First-principles data

Within SOGGA, a neutral vanadium-on-manganese antisite defect in MnMoWV [F-43m] (32 atoms per supercell) (remark: doubtful: the moment doesn't fit the electron count, so bands are partly filled on this k-mesh) is found to have a total spin magnetic moment of the cell of 0.622 Bohr magnetons and a largest atomic spin magnetic moment of 0.175 Bohr magnetons. Within optPBE-vdW, the (110) surface of Fe3Ti2Sc [P4/mmm] (12.5 Å thick film) (remark: doubtful: it includes the strain energy of another functional's geometry) is found to have a specific surface energy of 2.46 J/m2. Ca2PF [Pmmn] was studied in DFT-HSE06, where its theoretical lowest direct band-gap energy E_dir equals 1.953 eV. Within DFT-r2SCAN, PdAuCuSn2 [P3m1] is found to have a ΔE_f of -0.17 eV per atom.